Simulation summary

When Sn₂In₅ (C2/m) is calculated with GAM, the heat of formation is -0.02 eV atom⁻¹.